With r2SCAN+rVV10, we obtain for a single Cl adatom on Cu(100) a shortest adatom–Cu bond length at the global-minimum site of 2.46 angstrom, an elevation above the unadsorbed surface's outermost atom at the energetically lowest site of 1.70 angstrom, a Bader charge at the most stable site of -0.58 e and an adatom local spin magnetic moment, magnitude, by Hirshfeld analysis at the energetically most favorable site of 0.00 μ_B.